With r2SCAN+rVV10, we obtain for SrGeSe2 (Pmc21, No. 26) a calculated bandgap energy of 0.94 eV.
Calculations on inverse spinel NiFe2O4 (Imma) with Meep, on r2SCAN with the gap of HSE06 yield a wire-grid polarisation extinction ratio for 248 nm light of 35.1 dB and a wire-grid polarizer transmittance at 248 nm of 41 %.
With r2SCAN meta-GGA, we obtain for Pr2SbO2 (I4/mmm, No. 139) a D_calc of 6.45 g/cm³, a decomposition energy (negative if stable) of -34 meV atom⁻¹ and an electronic DOS g(EF) of 0.16 per eV per atom.
Calculations on Cu2Ta2O7 (P-1) with r2SCAN+U yield a V/N of 13.1 Å³/atom.